Compound & Space group & System & Theory & Result \\
\hline
K₂Cd₂W₂Te₄Br₃Cl₃ & No. 147 & - & HSE06 hybrid DFT & calculated minimum direct energy gap 1.40 eV \\
Li2TaNbO4 & Pmma & - & r2SCAN+rVV10 & magnetic moment per atom 0.0 Bohr magnetons per atom \\
SrHfV2O8 & C2/c & - & r2SCAN+U & Γ_4ph/Γ_total of heat-carrying phonons at room temperature (r2SCAN+U, BTE) 20.8 % \\
Mg₈TiSn₇N₁₆ & No. 1 & - & r2SCAN meta-GGA & theoretical density 4.90 g cm⁻³; energy relative to competing phases 16 meV atom⁻¹; atomisation energy per atom 4.30 eV/atom \\
Y4ON3 & C2/m & - & r2SCAN meta-GGA & volume 14 Å^3/atom \\
K₄TaNb₃O₈F₈ & No. 13 & - & HSE06, on the structure from r2SCANh & ε∞ (HSE06) 2.98 \\
Ga₂GeTe & No. 31 & - & r2SCAN+rVV10 & magnetic moment per atom 0.0 Bohr magnetons per atom \\
SrHfF₆ & No. 67 & NM calculation & r2SCAN meta-GGA & formation energy from the elements -4.2 eV/atom \\
Mn₂AlB₄ & No. 71 & - & r2SCAN meta-GGA & maximum magnetic moment on an individual atom 2.37 Bohr magnetons; net magnetization 0.00 T; abs(P(EF)) 0.00 %; E(lowest non-FM order) − E(FM) -34 meV per magnetic atom \\
HfOBr₂ & No. 71 & - & r2SCAN meta-GGA & electronic contribution to the dielectric constant 3.90; minimum optical phonon frequency at q = 0 -80 1/cm; wavenumber of the highest vibrational mode at the Brillouin zone center with TO–LO splitting 788 1/cm \\
Fe₃Co₉Si₄ & No. 221 & - & r2SCAN meta-GGA & shear modulus of elasticity 119 GPa; Young's modulus 306 GPa \\
Rb₂HgZn₂GeTe₆ (100) & No. 4 & - & r2SCAN+rVV10 & ionization energy 4.2 eV \\